First-principles data

With DFT (PBEsol), we obtain for a S substitutional on O (site 3 of 4) in K6CuSi2O8 (No. 2) (with 4.17% sulfur) a total spin moment ms of the cell of 3 Bohr magnetons and a maximum site-projected spin moment of 0.540 Bohr magnetons.
Calculations on a neutral vacant Mg site (next to 1 S and 3 Se) in MgCdSSe (No. 8) (36 atoms per supercell) with DFT (PBEsol) (remark: doubtful: the moment doesn't fit the electron count, so bands are partly filled on this k-mesh) yield a total spin moment ms of the cell of 1.706 Bohr magnetons and a maximum site-projected spin moment of 0.278 Bohr magnetons.
Calculations on the neutral B self-interstitial in r-boron nitride (64 atoms per supercell) with rVV10 yield a total spin moment ms of the cell of 1 Bohr magnetons and a maximum site-projected spin moment of 0.169 Bohr magnetons.
With DFT-LDA, we obtain for an As substitutional on Se in ordered PbS0.75Se0.25 (No. 2) (site fraction 1/4) (remark: doubtful) a total spin moment ms of the cell of 0.000 Bohr magnetons and a maximum site-projected spin moment of 0.000 Bohr magnetons.
With r2SCAN meta-GGA, we obtain for Eu substituting for Ga in wurtzite GaN (P63mc) (1 in 18) a total spin moment ms of the cell of 6 Bohr magnetons and a maximum site-projected spin moment of 6.028 Bohr magnetons.
With r2SCAN meta-GGA, we obtain for a neutral P-on-S antisite defect in NaPdPS4 (No. 69) (28 atoms per supercell) a total spin moment ms of the cell of 1 Bohr magnetons and a maximum site-projected spin moment of 0.289 Bohr magnetons.
With DFT (PBEsol), we obtain for a Pb substitutional on Tl in Na2YTlBr6 (No. 146) (site fraction 1/4) a total spin moment ms of the cell of 1 Bohr magnetons and a maximum site-projected spin moment of 0.375 Bohr magnetons.
With r2SCAN meta-GGA, we obtain for a Sn substitutional on S in PtS (platinum(II) sulfide) (No. 131) (site fraction 1/16) a total spin moment ms of the cell of 1.999 Bohr magnetons and a maximum site-projected spin moment of 0.176 Bohr magnetons.